Simulation summary

We ran transition-state theory on optB88-vdW//r2SCAN+rVV10 (no better than guessing on published processes) on the initial uptake of (cyclopentadienyl)tris(dimethylamido)hafnium after the inhibitor trimethoxy(phenyl)silane (100 Pa; a layer with a one-molecule gap in each cell wherever it stays) on pair of bare Cu(111) and, as its reference, amorphous SiO$_{2}$ with 4.1 OH/nm² (precursor at 10 Pa) (remark: r2SCAN+rVV10 missed its lab check on sticking probabilities; first steps on ideal surfaces, not a film's selectivity; one patch of a glass that a learned potential made; the slab has a lower form; this approach missed its lab check on selectivity; uptake on Cu(111) may be too high) and found that its log10 uptake rate on Cu(111) minus log10 uptake rate on SiO$_{2}$ at 150 °C is -0.1, its log10 uptake rate on Cu(111) minus log10 uptake rate on SiO$_{2}$ at 250 °C is -0.8 and its log10 uptake rate on Cu(111) minus log10 uptake rate on SiO$_{2}$ at 350 °C is -1.6.